Calculated properties

r2SCAN+rVV10 on rescaled rev-vdW-DF2 geometries gives Ir-doped stepped Rh(211) (one dopant atom on the Rh site 0.7 Å below the surface) (remark: the same calculation in rev-vdW-DF2 missed its lab check on pure metals; the slab may have a lower magnetic state) an E_f(Ir_Rh) with respect to solid Ir and Rh of -0.01 eV and an energy of segregation from the corresponding site 4.5 Å deep to this site (negative if favorable) of 0.07 eV.

PW6B95-D3(BJ)//ωB97X-D3(BJ) predicts that the entrance complex for the Al(CH3CH)(C2H5)2 + HCl abstraction channel of the gas-phase Cl + Al(C2H5)3 reaction (calculated as a doublet) (remark: not checked against measurements) has an enthalpy relative to the separated reactants at 298 K of -248.1 kJ/mol.

ωB97X-D3(BJ) predicts that the gas-phase protolysis Sb(N(CH3)2)3 + HCOOH → Sb(N(CH3)2)2(HCOO) + HN(CH3)2 has an entropy change of the reaction at 298 K and 1 bar of 7.7 J/(mol K) and a ΣZPE(products) − ΣZPE(reactants) of 2.4 kJ/mol.

PBEsol ΔSCF on HSE06 geometries predicts that a Ge atom (bonded to 3 Si at 2.38 to 2.48 Å; 2.2 Å from the defect's centre; 3.2 Å into the Si0.75Ge0.25 from the Si0.75Ge0.25/SiO2 interface at the channel's upper face) at a Si vacancy (charge -1; spin moment 1 μB; 1.7 Å into the Si0.75Ge0.25 from the Si0.75Ge0.25/SiO2 interface at the channel's upper face) in a stack of HfO2/SiO2 on s-Si0.75Ge0.25(001) (pseudomorphic to Si) (remark: atoms' shifts narrowly missed their lab check; one small model of the interface; the alloy is an ordered stand-in; atoms move off their sites) has an initial-state term of the Ge 2p XPS chemical shift, measured from the mean peak position within the Si0.75Ge0.25 layer of the defect-free model of -0.63 eV and a Ge 2p core-level shift due to final-state screening, measured from the interior average of the Si0.75Ge0.25 with the defect absent of -0.17 eV.

rev-vdW-DF2 predicts that Co(acac)3 adsorbed on Co/Si-terminated CoSi(100) precovered with 1.3 acac per nm² (1.56 nm² cell, acac: acetylacetonate) has a total net Bader charge summed over the adsorbate atoms of -0.03 e, a ΔWF on adsorption of -0.21 eV and a harmonic ν_max of the adsorbate of 3115 1/cm.

HSE06 ΔSCF on r2SCAN geometries gives the Ni interstitial paired with Se at a substitutional site in Si (silicon) (charge +2, atom: Si with 3 Si at 2.35 Å and 1 Se at 2.49 Å, 2.5 Å from the defect) (remark: such values missed their lab check; one k-point can split like atoms by about 0.3 eV; the frozen core may make Si's shifts 10 to 20% too large; less sure, as charge may have moved towards the hole) a Si 2p core-electron binding energy shift (ΔCEBE) relative to the pristine lattice of 1.44 eV.

r²SCAN predicts that an O vacancy with added 2 H near the interface of Al2O3 on Ge(001) (0.4 Å into the amorphous Al2O3 from interface 1, the upper (001) face of Ge against Al2O3) (remark: one site in one model; the passivant doesn't stay bonded at the defect; not checked against measurements) has an energy required to remove 2 H as free atoms, with the charge staying at 0 of 5.83 eV, a binding energy relative to 2 free H atoms (positive if bound), Fermi level at the VBM of Ge of 5.83 eV, a binding energy relative to 2 free H atoms (positive if bound), Fermi level at mid-gap of Ge of 5.83 eV and a binding energy vs. 2 free H atoms (bound if > 0), Fermi energy at the conduction-band minimum of Ge of 5.83 eV.

binary-encounter-Bethe (BEB) theory on G0W0 levels//ωB97X-D3(BJ) predicts that gaseous SnH2(OH2) (name: aquadihydridotin) (remark: not checked against measurements) has a total ionisation cross section σ_ion for 70 eV electrons of 8.20 Å², a total ionisation cross section σ_ion for 100 eV electrons of 7.59 Å², a total ionisation cross section σ_ion for 200 eV electrons of 5.67 Å², a total ionisation cross section σ_ion for 500 eV electrons of 3.20 Å² and a total ionisation cross section σ_ion for 1000 eV electrons of 1.91 Å².